SiTe2 (silicon ditelluride) in #227 by MACE-MPA-0 (machine-learned potential) => lowest Γ-point phonon frequency excluding acoustic modes (imaginary reported as negative) 47.39 1/cm
Au2InGaO4 in #187 by PBEsol => c33 403.0 GPa, c44 22.14 GPa, Voigt-Reuss-Hill Poisson ratio ν_VRH 0.373, polycrystalline P-wave velocity 4.521 km/s, polycrystalline transverse sound velocity 2.031 km/s, Debye temperature (elastic) 288.3 K